| formula | space group | theory | Ti-site bond length averaged over the 10 nearest neighbours [Å] |
|---|---|---|---|
| Sr₂Cu₂TiSe₅ | C2/m | r2SCAN meta-GGA | 2.878 |
| TiMnAu₄ | C2/m | r2SCAN meta-GGA | 2.808 |